Calculated properties

* GeC (R3m), at the lattice parameters of SiC: r²SCAN CBM effective mass 0.45 m_0
* In2Ga3Al3As8 (P3m1): r²SCAN CBM effective mass 0.07 m_0
* cinnabar-type HgSe (P3221), +2.4% shear strain between [11-20] and [1-100]: TASK CBM effective mass 0.45 m_0; vs measured: unstrained HgSe (F-43m): electron mass 0.03 m_e (density-of-states)
* W3Se2Te4 (P3m1), +1.6% [1-100] uniaxial strain: rev-vdW-DF2 CBM effective mass 0.45 m_0
* Sc2S2Se (R-3m): r²SCAN+D3(BJ) CBM effective mass 0.82 m_0
* SnPb2MgS4 (C2/m): TM CBM effective mass 0.26 m_0
* GaAlO3 (C2/c), (001) plane strained biaxially by +1.6%, remaining dimensions unchanged: r²SCAN CBM effective mass 0.34 m_0
* VNbIn2O8 (P2), at the lattice parameters of In2TaNbO8: LAK CBM effective mass 2.39 m_0
* C6H3Cl3 (C2/c): rVV10 (remark: doubtful) CBM effective mass 1.14 m_0
* Al8P7As (Fmm2): MS0 CBM effective mass 0.33 m_0
* Hg2Pb3S3Te2 (I-4m2): GGA-PBEsol (remark: doubtful) CBM effective mass 0.45 m_0
* vacancy-ordered double perovskite PtRb2Cl6, biaxially strained by +0.5% in the (001) plane: vdW-DF2 (remark: doubtful) CBM effective mass 0.69 m_0
* CrCoLi2O4 (C2/m): WC (remark: doubtful) CBM effective mass 1.50 m_0
* CI2Se4 (Pna21), at 2 GPa: rVV10 CBM effective mass 0.37 m_0
* Al2InP3 (C2/m): TM (remark: doubtful) CBM effective mass 0.24 m_0
* TaBiPb2O6 (Pmm2): GGA-PBEsol CBM effective mass 0.54 m_0
* Zr3HfSe12 (Cm), +1.5% [010] uniaxial strain: r²SCAN (remark: doubtful) CBM effective mass 0.46 m_0
* CdGeZn2O4 (P2/m): WC CBM effective mass 0.48 m_0
* AgLi2F3 (P-3m1): LAK (remark: doubtful: the cell isn't fully relaxed) CBM effective mass 1.14 m_0
* C4Br2F6Te (C2/c), at a pressure of 6 GPa: rVV10 CBM effective mass 2.75 m_0
* S (C2/c), shear strain of +3% between the [010] and [001] directions: LDA (remark: doubtful) CBM effective mass 0.30 m_0
* Pb2Cd2S3Te (Amm2): AM05 CBM effective mass 0.39 m_0
* HgZn2SSe2 (Cmc21): r²SCAN CBM effective mass 0.10 m_0
* ZnAg2Hf2F14 (C2/m), at a pressure of 5 GPa: r²SCAN CBM effective mass 1.71 m_0